First-principles data

Si<sub>3</sub>C (Fmm2)
functional: PET-OMat-S (machine-learned potential)
volume: 16 Å³ per atom

Ge2Sc2Te5 (P-3m1), neutral Te interstitial, 36-atom cell, from the pure elements
functional: MACE-MPA-0 (machine-learned potential)
remark: doubtful: it includes the strain energy of another functional's geometry
formation energy: 0.9 eV